We ran r2SCAN meta-GGA on a NaPSe3(010) slab [C2/m, no. 12] (7.7 Å thin film) and found that its surface energy is 0.2 J/m2.